Crystal, Case, Theory, Remark, Segregation energy from a substitutional site in bulk CuAl2 (negative if bound) (most stable site) [eV]
S_Cu substitutional defect at the Σ5 (310)[001] symmetric tilt GB in CuAl2 (θ), 0.91 nm² per solute atom, RPBE, not checked against measurements; the solute relaxes over 1 Å off that site, -0.66